Calculated properties

According to r2SCAN ΔSCF on HSE06 geometries, an O atom (bonded to 1 H at 1.04 Å and 2 Si at 1.73 Å; bonded to the added H; 4.2 Å into the amorphous SiO2 from the interface) at interstitial H (charge +1; 4.7 Å into the amorphous SiO2 from the interface) in a stack of SiO2 on Si(001) under 1.5% biaxial tension (remark: atoms' shifts narrowly missed their lab check; one small model of the interface) has a change in the same atom's O 1s binding energy on introducing the defect of 3.15 eV.